{"compound": "Al2Cu", "space_group": "P-3m1", "system": "+2% biaxial strain in the (0001) plane, other dimensions held", "method": "WC", "remark": "doubtful", "ΔE vs. the undeformed cell [meV per atom]": 7.712}
{"compound": "tetragonal SrPbTi2O6", "space_group": "No. 121", "method": "DFT (r2SCAN)", "volumetric mass density [g/cm3]": 6.674, "mean NN distance [Å]": 2.111, "unit cell dimension a [Å]": 5.548, "cell parameter along the c axis [Å]": 7.866, "avg. NN distance at the Ti site (6 neighbors) [Å]": 1.966}
{"compound": "tetragonal ordered Sn0.1Si0.4Ge0.5", "space_group": "No. 82", "method": "DFT-PBEsol", "theoretical Eg [eV]": 0.5}
{"compound": "tetragonal Sr2FeNbO6", "space_group": "No. 123", "system": "+1.5% (110) biaxial strain", "method": "DFT-PBEsol", "electronic density of states near the Fermi level (within about 0.2 eV) [states/eV per atom]": 0.261, "spin polarization ratio near the Fermi energy [%]": -36.68, "maximum spin magnetic moment on a single atom [μB]": 3.094, "ΔE vs. the undeformed cell [meV per atom]": 4.136, "average in-plane normal stress (+ tensile, − compressive) [GPa]": 3.657}
{"compound": "tetragonal Fe3Ni2", "space_group": "No. 123", "system": "-2% (001) biaxial strain", "method": "DFT-PBEsol", "remark": "doubtful", "ΔE vs. the undeformed cell [meV per atom]": 9.192}
{"compound": "TiSi2O6", "space_group": "C2", "method": "rigid-ion Morse (force field)", "volume per atom [Å3/atom]": 14}
{"compound": "Al4NPAs2", "space_group": "Cm", "method": "MACE-MPA-0 (machine-learned potential)", "VRH shear modulus G [GPa]": 31.05, "Hill-averaged Young's modulus [GPa]": 83.46, "Poisson's ratio (Voigt–Reuss–Hill average)": 0.344, "HV (empirical estimate) [GPa]": 4.688, "longitudinal acoustic velocity (polycrystalline average) [km/s]": 6.252, "shear sound speed (polycrystalline) [km/s]": 3.049}
{"compound": "VFeSb", "space_group": "F-43m", "method": "MACE-MPA-0+D3(BJ) (machine-learned potential)", "formation energy [eV/atom]": -0.2}
{"compound": "cubic diamond (C)", "system": "-1.5% (001) biaxial strain, out-of-plane dimension fixed", "method": "PET-OMat-S (machine-learned potential)", "ΔE vs. the undeformed cell [meV per atom]": 9.624, "average in-plane normal stress (+ tensile, − compressive) [GPa]": -18.35}
{"compound": "L12 Pd3Au", "method": "DFT-PBE", "remark": "without LO-TO splitting", "highest Γ-point phonon frequency [cm-1]": 194}
{"compound": "tetragonal Sc3Ge2N3O4", "space_group": "No. 119", "method": "SevenNet-0 (machine-learned potential)", "volume per atom [Å3/atom]": 11}
{"compound": "cubic Hg2O", "space_group": "No. 224", "method": "DFT-PBE", "remark": "doubtful", "electronic density of states near the Fermi level (within about 0.2 eV) [states/eV per atom]": 0.337}